DFT results

compound & system & functional & remark & ¹⁷O quadrupolar coupling constant C_Q [MHz] \\
\hline
a-InGaZnO$_4$ model prepared by cooling at 3 K/ps & O atom (bonded to 1 In, 1 Ga and 1 Zn at 1.82 to 2.12 Å), defect-free, quenched sample 5 & HSE06 on r2SCAN geometries & such values missed their lab check; a learned potential made the glass & 3.98 \\